First-principles data

Q: What does rev-vdW-DF2//r²SCAN+rVV10 give for the reaction Sn (adatom) + Ge (top layer) → Sn (top layer) + Ge (adatom) (incorporation of an adatom) on clean Si(001)-2×1 terminated by a monolayer of Ge (2.36 nm² cell) (remark: not checked against measurements)?
A: The ΔE of incorporation (negative = energetically favorable) is 0.20 eV.

Task: estimate the RPBE//r²SCAN+rVV10 result for the reaction Si(nBu)(OH)3 → C4H11O3Si* + H* (by O-H scission; Si(nBu)(OH)3 = butyltrihydroxysilane) on W (110), bare (1.13 nm² cell) (remark: not checked against measurements).
Answer: energy of the adsorbed products relative to the separated reactants, with surface annealing -1.40 eV

Task: estimate the DD-r²SCAN result for W on Si's site in 4H-SiC [P63mc] (on the quasi-cubic site of Si, net spin 1 μB at charge +1 and 2 μB at charge 0) (remark: such values missed their lab check).
Answer: FWHM at 0 K of the luminescence from electron capture by a centre of charge +1 0.38 eV and emission FWHM at 0 K for hole capture in charge state 0 0.39 eV

Task: estimate the ωB97X-D3(BJ) result for gaseous Mo(O)EtCl⁺ (doublet, cation of: chloro(ethyl)oxomolybdenum).
Answer: vibrational zero-point energy 1.881 eV

Q: What does r²SCAN+rVV10 give for a freestanding (100)-oriented rutile TiO₂ (P42/mnm) film 6 cation layers thick (at -2% biaxial strain, bare) (remark: not checked against measurements)?
A: The mean effective coordination number CN_eff for cation plane 1 from the top surface and its counterpart from the bottom surface is 4.6, the mean effective coordination number CN_eff for cation plane 2 from the top surface and its counterpart from the bottom surface is 5.8 and the mean effective coordination number CN_eff for cation plane 3 from the top surface and its counterpart from the bottom surface is 5.9.

Q: What does r²SCAN give for a neutral Mo vacancy in MoP [P-6m2] (remark: not checked against measurements)?
A: The E_f (bulk Mo reference) is 2.31 eV.

Task: estimate the HSE06 result for a Si atom (bonded to 4 O at 1.61 to 1.66 Å; 1.6 Å into the amorphous SiO2 from the interface) in a stack of nitrided SiO₂/4H-SiC(11-20) (remark: one small model of the interface).
Answer: IAO atomic charge of silicon in the electronic ground state 1.83 e

Q: What does HSE06 on r²SCAN geometries give for an O atom (bonded to 3 In and 1 Zn; 2.37 Å from the defect) at an O vacancy holding one H (charge +1; as H on metal; the missing O was bonded to 3 In and 1 Ga; nearest metals Ga at 1.9 Å, In at 2.3 Å, In at 2.4 Å, In at 2.5 Å and In at 3.0 Å) in low-density amorphous InGaZnO₄ (5.53 g/cm³) (remark: such values missed their lab check; a learned potential made the glass)?
A: The ¹⁷O QCC (C_Q) is -1.73 MHz.

Q: What does LAK on r²SCAN geometries give for an O atom (bonded to 2 In, 1 Ga and 1 Zn; 3.97 Å from the defect) at an O vacancy holding two H (charge 0; as two H on metals; the missing O was bonded to 1 In and 3 Zn; nearest metals Zn at 1.9 Å, Zn at 1.9 Å, In at 2.1 Å, Zn at 2.2 Å and In at 3.6 Å) in amorphous In-Ga-Zn oxide (In:Ga:Zn = 5:1:6) (remark: such values missed their lab check; a learned potential made the glass)?
A: The ¹⁷O QCC (C_Q) is 3.29 MHz.

Task: estimate the r²SCAN+rVV10 result for tetragonal ZrO₂ (P42/nmc) whose O sites are 3.12% vacant, uncompensated (clamped to the polar phase's (111) plane at 0% biaxial strain, in its own lowest orientation, Zr32O62 cell).
Answer: Born effective charge Z* of Zr (average) 5.35 e and Born effective charge Z* of O (average) -2.76 e

Task: estimate the HSE06 on r²SCAN geometries result for a Ga atom (bonded to 4 O; 3.08 Å from the defect) at interstitial H (charge -1; as a hydroxyl; nearest metals Zn at 2.3 Å, Ga at 2.4 Å, Zn at 2.9 Å, In at 2.9 Å and Ga at 3.0 Å) in amorphous In-Ga-Zn-O (In:Ga:Zn = 1:2:1) (remark: such values missed their lab check; a learned potential made the glass; metals trap two of the electrons, and in HSE06 such forms are almost never as stable as charge +1; includes a lasting rearrangement of the glass).
Answer: nuclear quadrupole coupling constant C_Q of ⁷¹Ga -18.5 MHz

Task: estimate the HSE06 on r²SCAN geometries result for Al-doped SiGe (F-43m, 8.7×10²⁰ cm⁻³, 3.7% of Ge sites substituted) (ordered alloy, periodic array of neutral dopants, at the undoped r2SCAN lattice, no spin-orbit coupling) (remark: this method missed its lab check).
Answer: calculated host band gap change from the same number of free holes alone (jellium countercharge, no dopant atoms) -0.012 eV, hole optical effective mass (undoped host, same hole concentration, jellium background) 0.326 m₀ and unscreened plasma energy of the undoped host at the same hole concentration with a jellium background 1.92 eV

Q: What does r²SCAN give for F on O's site in Cu2O [Pn-3m]?
A: The number of unpaired electrons in the +1 charge state is 0.0, the number of unpaired electrons in the 0 charge state is 1, the number of unpaired electrons in the -1 charge state is 0.0 and the F local moment for q = 0 (PAW sphere) is 0.06 μB.

Q: What does HSE06 on r²SCAN geometries give for a Zn atom (bonded to 4 O at 1.93 to 2.00 Å) in amorphous In-Ga-Zn-O (In:Ga:Zn = 1:1:4) (defect-free, quenched sample 4) (remark: such values missed their lab check; a learned potential made the glass; the sign means little, as η is near 1)?
A: The zinc-67 quadrupolar coupling C_Q is 9.8 MHz.

Q: What does r²SCAN+rVV10 on rescaled rev-vdW-DF2 geometries give for Cl in place of one Mo atom 1.7 Å below the Si-terminated hexagonal MoSi2(10-11) surface (Cl relaxes off the site) (remark: the same calculation in rev-vdW-DF2 missed its lab check on pure metals; a host atom moved far off its site; metastable, as a structure with a displaced host atom lies lower)?
A: The formation energy of substitutional Cl on the Mo site relative to HCl(g) − 1/2 H₂(g) and Mo(s) is 1.98 eV.

Q: What does RPBE//r²SCAN+rVV10 give for the etch step (*O)3Si(CF3) + HCl(g) → (*O)3SiCl + CHF3(g) (HCl replacing CF3) on hydroxylated α-cristobalite SiO₂(101) (4.9 OH/nm², single silanols) (1.63 nm² cell) (remark: r2SCAN+rVV10 missed its lab check on barriers)?
A: The ΔE‡ relative to the adsorbed reactants is 2.75 eV, the ΔE_TS vs. isolated reactants is 2.74 eV and the E(TS) − E(adsorbed products) is 4.13 eV.